| crystal | symmetry | functional | atomic volume [A^3/atom] |
|---|---|---|---|
| NaZrCl4 | P2/m | HSE06+D3 | 23.6 |
| RbSb3Te5 | Pnma | r2SCAN+rVV10 | 36.2 |
| Ta3AsTe3 | P63/m | r²SCAN | 23.9 |
| Na2TlSbS3 | P213 | r2SCAN+rVV10 | 24.6 |